[DFT (r2SCAN)] low-density non-crystalline InGaZnO4 (mass density 4.75 g/cm³), O atom (neighbours Zn at 1.93 Å (which has 3 O), In at 2.09 Å (4 O), In at 2.09 Å (5 O); 2.86 Å from the defect) at an O vacancy holding one H (charge +1; as H on metal; the missing O was bonded to 2 In, 1 Ga and 1 Zn; nearest metals Zn at 2.1 Å, Ga at 2.2 Å, In at 2.6 Å, In at 2.7 Å and Ga at 3.3 Å) (remark: not checked against measurements; a learned potential made the glass; without the cell's charged background, about 0.2 eV higher per unit of positive charge; with the core hole its sign may differ): O 1s binding energy shift in the initial-state approximation, relative to the O mean in the pristine film = 0.73 eV, initial-state O 1s core-level binding energy shift relative to the same atom in the defect-free structure = 0.76 eV